[SevenNet-l3i5 (machine-learned potential)] AuCO3 (R-3c): highest phonon frequency at q = 0 for the cell used in the calculation = 1246 cm-1
[r2SCAN+D4] KCl: highest phonon frequency at q = 0 for the cell used in the calculation = 148.7 cm-1
[PET-MAD-S 1.6 (machine-learned potential)] VGaO4 (P2/c): highest phonon frequency at q = 0 for the cell used in the calculation = 821.2 cm-1
[PBEsol] KCsCAs2 (Cm), 1/1 superlattice: highest phonon frequency at q = 0 for the cell used in the calculation = 1103 cm-1
[PBEsol] HgCdOTe (I2_12_12_1), 1/1 superlattice: highest phonon frequency at q = 0 for the cell used in the calculation = 397.0 cm-1
[PET-MAD-S 1.6 (machine-learned potential)] Ga2AuAgS4 (I-4), 1/1 superlattice: highest phonon frequency at q = 0 for the cell used in the calculation = 349.2 cm-1
[PET-OMAD-S (machine-learned potential)] CdSrSb2 (P4/nmm): highest phonon frequency at q = 0 for the cell used in the calculation = 155.9 cm-1
[SevenNet-l3i5 (machine-learned potential)] HfCrC2 (I4_1/amd): highest phonon frequency at q = 0 for the cell used in the calculation = 658.0 cm-1